Computed values

| formula | symmetry | system | method | result | experiment |
|---|---|---|---|---|---|
| InGeO3 | C2/m | - | HSE06 | calculated least direct gap 4.19 eV; calculated band gap with spin-orbit coupling 4.05 eV | - |
| calcium iron tantalum oxide (Ca2FeTaO6) | P2_1/m | - | r2SCAN | free path beyond which half of the heat is carried at 300 K by the Boltzmann equation in r2SCAN 22.0 nm; share of the heat-carrying phonons' scattering that is by four-phonon collisions at 300 K by the Boltzmann equation in r2SCAN 6.6 % | - |
| CaC2-type barium peroxide | - | (001) surface | r2SCAN | ionization energy 4.6 eV | - |
| calcium copper antimonide (CaCuSb) | P6_3/mmc | (10-13) surface | r2SCAN | surface energy 0.8 J/m2 | - |
| Ca6HfO8 | Fm-3m | - | r2SCAN+rVV10 | volume 14 Å³/atom | - |
| Y2Ni4AlSi3 | P-4m2 | (112) surface, no spin | r2SCAN | work function 4.1 eV | - |
| magnesium zirconium oxide (MgZr2O5) | Cmcm | - | HSE06 | calculated band gap 6.1 eV | - |
| barium zinc oxide (Ba4ZnO) | Immm | (010) surface | r2SCAN | surface energy 0.3 J/m2 | - |
| zircon-type lutetium orthovanadate | - | - | Boltzmann equation in r2SCAN | share of the lattice thermal conductivity that is tunnelling between modes at 300 K by the Boltzmann equation in r2SCAN 5.00 %; ratio of the lattice thermal conductivity in r2SCAN at 300 K in the best direction to that in the worst 1.2; lattice thermal conductivity in r2SCAN at 300 K in the worst direction 6.42 W/(m K); mean width of the phonons, as a share of their frequency, in r2SCAN at 300 K 2.3 %; mean lattice thermal conductivity at 300 K by the Boltzmann equation in r2SCAN 6.84 W/(m K) | thermal conductivity 9.77 W/(m K) (zircon type, along c) |
| ThMn6Ga2Sn4 | P6/mmm | (11-22) surface | r2SCAN | work function 3.9 eV | - |
| LiSc3Cu8 | R3m | - | r2SCAN | density 6.27 g/cm³; energy above competing phases 21 meV/atom; cohesive energy 3.93 eV/atom; states at Fermi level 0.69 per eV per atom | - |
| hafnium titanium carbide (Hf2TiC3) | P-3m1 | - | the bands' velocities (r2SCAN, with PBEsol's spin-orbit correction) | plasma energy in r2SCAN, with any correction for spin-orbit coupling 3.53 eV | - |
| CuMg2InS4 | I-42m | - | r2SCAN | electronic permittivity by r2SCAN 5.42 | - |
| TcNi7 | Fm-3m | - | r2SCAN | volume 11 Å³/atom | - |
| Ba4N2Cl5 | Immm | (001) surface | r2SCAN+rVV10 | surface energy 0.4 J/m2 | - |
| Be3Si9B36C | R3m | - | r2SCAN, of the electrons alone, at long wavelengths | birefringence 0.141; refractive index 2.957 | - |